First-principles data

HfTiSi4 (hafnium titanium silicide) [Amm2, #38], neutral Ti vacancy defect (Vac_{Ti}), 30-atom simulation cell, with respect to the elemental phases / r2SCAN (remark: doubtful: it includes the strain energy of another functional's geometry) / formation energy 2.8 eV
MgPbO2 (magnesium lead oxide) [P4mm, #99], atomically thin sheet, layer number N = 1 / PBE0@PBE (remark: doubtful) / electron affinity 1.6 eV
Pt2Mo-type MoNi2(001) surface, slab thickness = 3.8 Å / PBE / work function 5.1 eV
bismuth sulphide (Bi2S3), atomically thin sheet / LDA / ionization potential 6.6 eV
Sn2MoWO10 (tin molybdenum tungsten oxide) [Pm, #6] / PBEsol / static dielectric constant 9
InGa3AlAs5 [Imm2] / PET-MAD-S 1.6 (machine-learned potential) / bulk modulus 63 GPa
Pt4GeSi [C2/m], (100) surface, 10.0 Å film / PBEsol / mean distance to the nearest neighbour 2.410 Å / distance between the film's outermost nuclei 7.760 Å / shortest distance between two atoms 2.341 Å
Ca2SnGe [Amm2] / r2SCAN / volume 28 Å³ per atom
AgAlSSe [Cc] / PBE / mean distance from Ag to its 4 nearest neighbours 2.627 Å
SnSi3O8 [P2/m, #10], N-on-O substitution (N_{O}) (site 4 of 4), N doping level: 6.25% / r2SCAN / theoretical widest gap near the Fermi level 1.873 eV / theoretical gap between filled and empty levels 1.112 eV
LaLuSi2O7 [C2, #5], Al-on-Si substitution (Al_{Si}), Al doping level: 25% / HSE06 / theoretical widest gap near the Fermi level 5.531 eV / theoretical gap between filled and empty levels 0.414 eV / net spin moment of the cell 1 μB / largest spin moment on one atom 0.541 μB
C15 ZrV2 [Fd-3m] / r2SCAN / density of states within about 0.4 eV of the Fermi level 1.802 states/eV per atom
FeNiSi4 (iron nickel silicide) [R-3m, #166], Cr-on-Fe substitution (Cr_{Fe}), on 1 of 4 sublattice sites / PBE / lattice constant a 3.795 Å / lattice constant c 19.10 Å / mean distance from the doped site to its 8 nearest neighbours 2.410 Å / change in volume per atom 1.202 %
MoGeSi [I4mm, #107], neutral Ge-on-Mo antisite defect (Ge_{Mo}), 27 atoms per supercell / PBE / mean outward shift of the defect site's first shell of neighbours 0.067 Å / largest shift of a host atom 0.085 Å
Ti4HgPbC2 (titanium mercury lead carbide) [P-6m2, #187], neutral Ti vacancy defect (Vac_{Ti}) (site 1 of 2), 32 atoms per supercell / optB88-vdW / density of states within about 0.4 eV of the Fermi level 0.530 states/eV per atom
Cu3Ti-type Cu3Sn / PET-OMAD-S (machine-learned potential) / formation energy 0.0 eV per atom [observed: formation enthalpy -32.8 kJ/mol (orthorhombic Cu3Ti type)]